Calculated properties

crystal; system; theory; remark; oxygen-17 quadrupolar coupling C_Q [MHz]
InGaZnO4 (amorphous, low density, 5.24 g/cm³); "O atom (bonded to 3 In and 1 Zn; 2.65 Å from the defect) at interstitial H (charge -1; as H on metal; nearest metals Zn at 1.7 Å, Zn at 1.8 Å, In at 3.1 Å, In at 3.4 Å and Zn at 3.7 Å)"; HSE06 on r2SCAN geometries; "such values missed their lab check; a learned potential made the glass; the structure isn't a minimum in HSE06; usually not the lowest form at this charge; includes a lasting rearrangement of the glass"; -2.42